Calculated properties

formula & symmetry & theory & result \\
\hline
monoclinic In$_2$Se$_2$S (010) & Cc & r2SCAN+rVV10 & IP 5.99 eV \\
tetragonal Zn$_{11}$Cr$_4$TiN$_{16}$ & P$\bar{4}$ & PBEsol & heat of formation -0.30 eV per atom \\